DFT results

Calculations on diffusion of Nb in bulk bcc Mo with PBEsol (remark: the same calculation in r2SCAN missed its lab check) yield a migration barrier of the pair of substitutional Nb and a vacancy on Mo sites of 1.29 eV.